Computed values

| Crystal | Case | Method | Remark | Shortest distance from the molecule's H to the surface's Hf [Å] | Height of the precursor's Hf above the undisturbed layer's top heavy atom [Å] | Net Bader charge of the adsorbed molecule [e] |
|---|---|---|---|---|---|---|
| amorphous HfO2 surface with an OH density of 6.7 nm⁻² | (cyclopentadienyl)tris(dimethylamido)hafnium adsorbed on a full inhibitor layer of CF3COOH (bound by CF3COOH + OH* → C2O2F3* + H2O; 4.2 per nm²), less one molecule per cell,, in-plane cell area 1.19 nm² | r²SCAN+rVV10 | one patch of a glass that a learned potential made | 2.89 | 0.6 | 0.08 |